First-principles data

CuGe2As3 (space group Cc), (010) surface, 17.8 Å film
functional: HSEsol
calculated band gap: 0.00 eV